First-principles data

Br/Si(111), coverage 3.9 Br nm⁻², adsorbed on the clean 2×2 adatom/rest-atom reconstruction, 1.53 nm² cell; r²SCAN+rVV10 (remark: this method missed its lab check on level shifts); shift of the vacuum level from the unmodified surface, relative to the potential deep in the slab: 0.40 eV
Ge–O bond cleavage in Ge(OH)₃-OSiH₃ (a cluster model of SiGe oxide) by aqueous OH⁻, 1 further explicit water, etchant at 1 mol/L, associative path; DLPNO-CCSD(T)/CBS//B3LYP-D4 plus ωB97M-V/SMD solvation (remark: this method missed its lab check; with so few waters the barrier may be far off); largest free energy barrier at 25 °C measured from the reactants or any preceding minimum: 42.1 kJ mol⁻¹; log10(k_Eyring/s⁻¹) per bond at 25 °C with 1 mol/L etchant: 5.4
amorphous Ga-Zn-O with Ga:Zn = 1:2, O atom (neighbours Ga at 1.86 Å (which has 4 O), Zn at 2.01 Å (3 O), Zn at 2.05 Å (4 O), Zn at 2.15 Å (4 O); 2.57 Å from the defect) at an O vacancy with one H 3.9 Å away (charge -1; as H on metal; the missing O was bonded to 1 Ga and 3 Zn; the metals nearest to the vacant site are Zn at 1.5 Å, Zn at 1.6 Å, Zn at 1.8 Å, Zn at 2.0 Å and Zn at 3.3 Å); r²SCAN (remark: not checked against measurements; a learned potential made the glass; metals trap two of the electrons, and in HSE06 such forms are almost never as stable as charge +1; without the cell's charged background, about 0.2 eV higher per unit of positive charge; with the core hole its sign may differ); initial-state O 1s core-level binding energy shift relative to the O average in the defect-free film: 0.38 eV; initial-state contribution to the O 1s binding energy shift, referenced to the same atom with no defect present: 0.63 eV
MoCl₂I₃ + HI → MoClI₄ + HCl protolysis transition state in the gas phase, doublet path; ωB97X-D3(BJ); breaking molybdenum–chlorine bond distance: 2.50 Å; MBO of the breaking Mo–Cl bond: 0.71; breaking hydrogen–iodine bond distance: 1.79 Å; MBO of the breaking H–I bond: 0.59; length of the forming Mo–I bond: 2.93 Å; MBO of the forming Mo–I bond: 0.61
β-Si₃N₄(0001) with 6.0 NH₂/nm² and 6.0 NH/nm², loss peak (mostly the scissor of NH2 bonded to Si) in the infrared difference spectrum (after less before, reacting groups only, field normal to the surface, 20 cm-1 line width) of the step N-H* + SiHCl3 → N-SiHCl2* + HCl, 1.5 nm² cell; r²SCAN+rVV10 (remark: not checked against measurements; the product may have lower forms); equivalent single-line IR intensity of the bleach (peak-height basis, per cell): 30 km/mol
gaseous MgCp(NH3), name: ammine(cyclopentadienyl)magnesium; ωB97M-V//ωB97X-D3(BJ) (remark: not checked against measurements); AIE: 4.57 eV
amorphous In-Ga-Zn oxide (In:Ga:Zn = 2:1:1), O atom (bonded to 3 In and 1 Zn; 3.78 Å from the defect) at an O vacancy holding one H (charge -1; as H on metal; the missing O was bonded to 2 In and 1 Ga; nearest metals In at 2.0 Å, In at 2.1 Å, Ga at 2.1 Å, Zn at 2.7 Å and Zn at 3.2 Å); LAK on r²SCAN geometries (remark: such values missed their lab check; a learned potential made the glass; it may ionize in a larger cell; metals trap two of the electrons, and in HSE06 such forms are almost never as stable as charge +1); ¹⁷O quadrupole coupling C_Q (eQV_zz/h): -1.90 MHz
α-quartz SiO₂ (space group P3₂21, trigonal), zirconium replacing silicon adjacent to arsenic replacing silicon (Zr_Si–As_Si), net spin 0 μB at charge +1 and 1 μB at charge 0; r²SCAN (remark: one charge is never the lowest (negative U)); ΔQ in the one-dimensional configuration coordinate diagram (+1/0): 7.60 amu^½ Å; ΔR_max between charge states +1 and 0: 0.74 Å